Q: What does MEAM (force field) give for hexagonal AlTi (11-20) [P-6m2] (d_slab = 7.1 Å)?
A: The surface energy σ is 1.77 J/m^2.

Q: What does PBE+D3(BJ) give for a 2D sheet of orthorhombic Ti2N2ClBr [Pmm2] (3-layer slab)?
A: The average nearest-neighbor distance ⟨dNN⟩ is 2.174 angstrom, the vertical distance between the top and bottom atoms is 21.39 angstrom and the average layer spacing d_avg is 8.024 angstrom.

Task: estimate the HSE06@PBE result for rhombohedral SnPbSeTe (11-20) [R3m] (d_slab = 8.7 Å).
Answer: calculated lowest direct band-gap energy E_dir 1.201 eV

Q: What does PBEsol give for hexagonal Cs2GeCS (11-20) [P-6m2] (d_slab = 5.3 Å)?
A: The work function φ is 3.69 eV.

Q: What does PBE+D3(BJ) give for monoclinic GaAl2In3Se6 [Cm]?
A: The avg. distance from Ga to its 4 NNs is 2.609 angstrom and the avg. distance from Al to its 4 NNs is 2.533 angstrom.

Q: What does PBE give for Cd substituting for Cu in AgCuS [Pnma] (1 in 8)?
A: The unit-cell edge length a is 8.682 angstrom, the lattice constant b is 4.032 angstrom, the c is 6.671 angstrom, the average of the 3 shortest interatomic distances from the doping site is 2.592 angstrom and the relative change in volume per atom is 4.599 %.

Q: What does LDA give for an Al_In center in orthorhombic InScYN3 [Imm2] (on 1 of 5 sublattice sites) (remark: doubtful: it includes the strain energy of another functional's geometry)?
A: The energy of substitution is -2.10 eV.

Task: estimate the MACE-MPA-0 (machine-learned potential) result for a sheet of Ta3VSe8 [C2/m] (1 layer) (remark: doubtful: it includes the strain energy of another functional's geometry).
Answer: ΔHf -0.76 eV per atom

Task: estimate the PBEsol result for hexagonal MoHfN2 (11-20) [P-6m2] (d_slab = 5.4 Å).
Answer: electronic density of states near the Fermi level (within about 0.2 eV) 0.239 states/eV per atom

Q: What does PW91 give for hexagonal PdBi (11-20) [P63/mmc] (d_slab = 13.0 Å)?
A: The electronic density of states near the Fermi level (within about 0.2 eV) is 0.572 states/eV per atom.

Q: What does PBE+D3(BJ) give for tetragonal PbSn2MgO4 [I4mm]?
A: The ρ_calc is 6.119 g/cc, the average nearest-neighbor distance ⟨dNN⟩ is 2.097 angstrom, the unit-cell edge length a is 5.508 angstrom, the c is 9.533 angstrom, the avg. distance from Sn to its 4 NNs is 2.219 angstrom and the avg. distance from Mg to its 4 NNs is 1.995 angstrom.

Q: What does PBE0 give for CuAgI2 [P-4m2] (remark: doubtful: it includes the strain energy of another functional's geometry)?
A: The formation energy referenced to the F-43m phases of CuI and AgI is 8.899 meV/atom.